{"formula": "Ge3Si3N8", "sg": "R-3m, no. 166", "xc": "HSE06@PBE", "calculated widest DOS gap near the Fermi level E_F [eV]": 3.926, "calculated energy separation between the highest filled and lowest empty states [eV]": 3.926}